{"formula": "triclinic Cd₃Ga₂Ti₃O₁₂", "sg": "P1", "xc": "r2SCANh", "magnetic moment [μB/atom]": 0.00}
{"formula": "triclinic (BF₃)(SOF₂)(CF₄)₂", "sg": "P1", "case": "(101̄) slab", "xc": "r2SCAN+D4", "γ_surf [J/m^2]": 0.07}
{"formula": "hexagonal BaMgZn₄", "sg": "P6/mmm", "case": "spin-orbit: if heavy", "xc": "linear response in r2SCAN", "λ": 0.45}
{"formula": "cubic ordered W₀.₇₅Mo₀.₂₅", "sg": "Pm3̄n", "case": "(221) slab", "xc": "DFT-r2SCAN", "vacuum work function [eV]": 4.33}
{"formula": "AgSb2As", "sg": "P4mm", "xc": "r2SCAN, intrinsic part, bands filled at 300 K", "unconventional spin Hall conductivity (r²SCAN, spin polarisation along the spin flow) [ħ/e S/cm]": 408, "σSH (r2SCAN) [ħ/e S/cm]": 435}
{"formula": "trigonal YTh₂H₆", "sg": "P3̄m1", "case": "spin-orbit: if heavy", "xc": "the Boltzmann equation for a metal (on r2SCAN's electron-phonon coupling, with PBEsol's spin-orbit correction)", "phonon-limited electrical resistivity at 300 K (r2SCAN, including any spin-orbit correction) [μΩ·cm]": 11.85, "ρph(300 K) along the best-conducting direction (r2SCAN, SOC-corrected where applicable) [μΩ·cm]": 11.06, "resistivity anisotropy ρ_max/ρ_min (r2SCAN, with any spin-orbit correction)": 1.25, "r2SCAN electron mean free path at 300 K, including any spin-orbit correction [nm]": 21.3, "Drude momentum relaxation time of electrons at 300 K in r2SCAN, with any spin-orbit coupling correction included [fs]": 37.3, "r2SCAN square-wire resistivity ρ (w = 8 nm, T = 300 K, any SOC correction included) [μΩ·cm]": 40.5}
{"formula": "trigonal MgAl₂B₂", "sg": "P3̄m1", "case": "spin-orbit: if heavy", "xc": "isotropic Eliashberg theory in r2SCAN", "r2SCAN-based isotropic Migdal–Eliashberg critical temperature corrected for spin-orbit interaction where applicable [K]": 3.2}
{"formula": "trigonal TiSnO₃", "sg": "P3̄1c", "case": "carriers: holes", "xc": "DFT-HSE06", "hole mass mh along the lowest-mass direction with the HSE06 hybrid functional [m0]": 0.47, "maximum effective mass of holes over all directions with the HSE06 hybrid functional [m0]": 0.49, "assured DOS mass md* for holes from HSE06 [m0]": 0.47, "hole Fermi surface complexity factor (HSE06)": 1.0, "assured Nv*K* for holes (HSE06)": 1.0, "smallest HSE06-calculated vertical energy distance from the hole band to the next band near the VB edge [eV]": 0.64}